At the r2SCAN+rVV10 level, Nb single atom + V_S(top) + V_S(bottom), nearest pair, in free-standing 1T-ZrS<sub>2</sub> monolayer (adatom at its binding site) (remark: this method missed its lab check) shows a distance from the sheet's mid-plane of 2.08 Å.

According to r2SCAN meta-GGA, N at the Σ17 (530)/[001] STGB of body-centered cubic W (areal solute density 1/0.88 nm⁻²) (remark: not checked against measurements) has a free-surface segregation energy from an interstitial site in bulk W (negative if bound) (solute at its most stable site on either fracture surface) of -3.87 eV.

According to r2SCAN meta-GGA, the complex formed by a germanium-for-aluminum substitution and a scandium-for-aluminum substitution in wurtzite aluminum nitride (defect charge of -1) (remark: such values missed their lab check) has an initial-state N 1s binding-energy shift from the perfect crystal (one atom 2.0 Å from the defect's centre) of -2.09 eV, an initial-state N 1s binding-energy shift from the perfect crystal (one atom 2.3 Å from the defect's centre) of -0.32 eV, an initial-state N 1s binding-energy shift from the perfect crystal (mean over 2 atoms 2.6 Å from the defect's centre) of -0.68 eV, an initial-state N 1s binding-energy shift from the perfect crystal (mean over 2 atoms 3.0 Å from the defect's centre) of 0.08 eV, an initial-state N 1s binding-energy shift from the perfect crystal (one atom 3.4 Å from the defect's centre) of -1.04 eV and an initial-state N 1s binding-energy shift from the perfect crystal (mean over 2 atoms 4.2 Å from the defect's centre) of -1.04 eV.

According to DFT (PBEsol), Al substituting for Mo at the (211) twin boundary in C11b MoSi<sub>2</sub> (areal solute density 1/0.85 nm⁻²) (remark: not checked against measurements) has a segregation energy from a substitutional site in bulk MoSi2 (negative if bound) (most stable site) of -1.30 eV.

At the r2SCAN meta-GGA level, the complex formed by an antimony substitutional and a tellurium substitutional in silicon-I (net magnetization 1 μB (q = +2), 0 μB (q = +1)) (remark: it has rearranged away from the named sites; the pair isn't bound at some charges; one vibration describes it poorly; from an extrapolated curve; such values missed their lab check) shows a Huang Rhys factor (charge +2, from the geometry of charge +1) of 59.

According to RPBE//r2SCAN+rVV10, the ligand transfer F* + Al(CH3)3 → CH3* + AlF(CH3)2, which hands CH3 to a top Ga atom (originally bonded to 3 F and 2 O) on fluorinated β-Ga2O3(010), with 11.6 F per nm² (1.37 nm² cell) (remark: r2SCAN+rVV10 missed its lab check on barriers; a bond has opened before the start, over an unknown barrier; the saddle may be that of another motion; the surface is metastable, as it has a lower form) has a transition-state energy (relative to the separated reactants) of -1.05 eV and a reverse barrier (from the adsorbed products) of 0.43 eV.

At the PBEsol on HSE06 geometries level, Mg on Ga's site next to Mg on Ga's site in zinc-blende GaP [F-43m] (charge -1, spin 1/2, about C2v symmetry) (remark: probably depends on the cell's size) shows a net spin on all the Ga atoms of 0.09 electrons, a net spin on all the Mg atoms of 0.04 electrons and a net spin on all the P atoms of 0.86 electrons.

According to DD-PBE0 on HSE06 geometries, the complex formed by a boron-for-silicon substitution and a lithium interstitial in alpha-quartz silica [P3<sub>2</sub>21] (charge -1, spin 1/2, about C1 symmetry, nucleus: Li with 3 O at 1.86 to 2.09 Å, 1 B at 2.42 Å and 1 Si at 2.60 Å, part of the defect, 2.6 Å from the atom with the most spin) (remark: this charge is never the stable one) has an isotropic ⁷Li hyperfine coupling a of 46.4 MHz, an axial ⁷Li hyperfine coupling b (A∥ = a + 2b) of 4.23 MHz, a quadrupole coupling eQVzz/h of ⁷Li of 0.15 MHz and a net spin on the atom (in its Voronoi cell) of 0.191 electrons.

At the r2SCAN+rVV10 + harmonic transition-state theory on rescaled r2SCAN geometries and vibrations level, Ar migration by the interstitial mechanism in ZrSi2 [Cmcm] (at rest Ar takes a site of Si and pushes that atom out, in the slowest direction, along [010]) (remark: not checked against measurements; the small cell strains the saddle, raising its energy; one saddle of the network is mostly a move of host atoms, with an assumed prefactor; most of the impurity would be trapped at vacancies, so a measured diffusivity would be lower; reaching this path from the most stable site may cost more) shows a log10 of the diffusivity in m²/s (100 °C) of -57.6, a log10 of the diffusivity in m²/s (400 °C) of -34.9, a log10 of the diffusivity in m²/s (800 °C) of -24.3, an activation energy of diffusion (Arrhenius slope at 400 °C) of 3.77 eV and a log10 of the diffusion prefactor D0 in m²/s (400 °C) of -6.6.

According to r2SCAN molecular dynamics, the recoil ejection of HfBr2 from the surface of m-HfO<sub>2</sub>(-111) surface, modified from bare by replacing O with 2 Br (5.3 nm⁻²) (outward normal recoil of the entire HfBr<sub>2</sub> group, E = 12.2 eV (3 Hf-Br + 1 Hf-O bonds to the substrate, Hf depth 2.07 Å from the topmost atom), 1.31 nm² lateral cell, 0 K, 1 trajectory, ejected fragment = kicked atoms + ligands carried along − any that split off) (remark: may be off, as the trajectory didn't conserve energy well) has a kinetic energy of the departing fragment along the normal (at 220.09 fs) of 2.05 eV, a kinetic energy of the departing fragment along the normal (at 272.49 fs) of 1.24 eV and a kinetic energy of the departing fragment along the normal (at 326.73 fs) of 1.99 eV.

According to HSE06 hybrid DFT, a Si atom (bonded to 3 Si at 2.31 to 2.33 Å; 4.0 Å from the defect's centre; 4.5 Å into the Si from the interface) at a Si vacancy (charge -1; spin moment 1 μB; 4.6 Å into the Si from the interface) in a stack of HfO<sub>2</sub>/Si(001) (remark: one small model of the interface; atoms move off their sites) has an intrinsic-atomic-orbital (IAO) charge of Si (ground state) of -0.06 e.

At the LAK on r2SCAN geometries level, an O atom (bonded to 3 In and 1 Ga at 1.87 to 2.47 Å) in amorphous mixed oxide of indium, gallium and zinc in the atomic proportions 5:1:3 (sample 6, generated by quenching, no defect introduced) (remark: such values missed their lab check; a learned potential made the glass) shows a quadrupole coupling C_Q of ¹⁷O of -2.56 MHz.